SrCd3O4 in Pm-3m, cubic was studied in PET-MAD-S 1.6 (machine-learned potential) (remark: without LO-TO splitting), where its highest phonon wavenumber at q = 0 (without LO–TO splitting) equals 443 cm⁻¹. Within SevenNet-l3i5 (machine-learned potential), Ag3LuBr6 in R3 is found to have a K_0 of 34 GPa. SiO2 (silica) in Ibam, orthorhombic (-3.6% equibiaxial strain in (010), other strain components zero) was studied in DFT (r2SCAN), where its static ε_r equals 5. Experimentally, unstrained SiO2 (amorphous, fused quartz) has a static permittivity of 3.9 (at 1 MHz). Within DFT (r2SCAN), NiAl4Ge in P4/mmm, tetragonal (remark: without LO-TO splitting) is found to have a highest phonon wavenumber at q = 0 (without LO–TO splitting) of 372 cm⁻¹. Within mBEEF, Hg3Ga3Sb2AsTe3 in Cm, monoclinic is found to have an average DOS within approximately ±0.4 eV of the Fermi level of 0.062 states/eV per atom. YRhTe in F-43m, cubic was studied in DFT (LDA), where its elastic stiffness coefficient c44 equals 49.57 GPa, its Poisson's ratio ν_H in the Hill approximation equals 0.307, its polycrystalline longitudinal sound velocity equals 4.801 km/s, its polycrystalline transverse sound velocity equals 2.534 km/s and its Θ_D (elastic) equals 302.4 K. Within DFT (r2SCAN), LaAu2Sn2 in I4/mmm (on the lattice of LaAu2Ge2) is found to have an average nearest-neighbour interatomic distance of 2.753 angstrom and a mean distance between the tin site and the 5 closest atoms of 2.598 angstrom. La2NiSn in R3m, rhombohedral was studied in PET-OMat-S (machine-learned potential), where its minimum optical phonon frequency ω_min at the Γ point (imaginary modes negative) equals 83.12 cm⁻¹. CaBr2Cl2 in P-1, triclinic was studied in r2SCAN+D4 (remark: doubtful), where its electron band mass equals 1.21 m₀. Within hybrid DFT (HSE06), TiIrCu in Cmcm, orthorhombic is found to have a volume of 14 A^3/atom. SrSiN2 in I-42d, tetragonal was studied in PET-MAD-S 1.6 (machine-learned potential), where its ΔH_f equals -1.4 eV per atom. Within DFT (r2SCAN), InBN2 in P-4m2, tetragonal ((110) biaxial strain, ε = +1.5%) (remark: without LO-TO splitting) is found to have a highest phonon wavenumber at q = 0 (without LO–TO splitting) of 881 cm⁻¹. Within hybrid DFT (HSE06), Zr2NbAu in P4/mmm, tetragonal (remark: doubtful) is found to have a mean Fermi speed of 4.381 10⁵ m/s. Ba2SrAu3O6 in C2/m, monoclinic was studied in hybrid DFT (HSE06), where its ΔH_f equals -1.2 eV per atom. Within PBEsol+SOC, MoVP in P-62m, hexagonal (constrained to the NbVP lattice) is found to have an average DOS within approximately ±0.2 eV of the Fermi level of 0.906 states/eV per atom. Within DFT (PBEsol), IrPd in P4/mmm, tetragonal is found to have a minimum optical phonon frequency ω_min at the Γ point (imaginary modes negative) of 160.1 cm⁻¹, a phonon resistivity ρ_ph perpendicular to c at T = 300 K of 8.048 μΩ-cm, a c-axis ρ_e-ph at 300 K of 7.662 μΩ-cm, a λ_e-ph of 0.400 and an electronic mean free path at T = 300 K of 6.779 nm.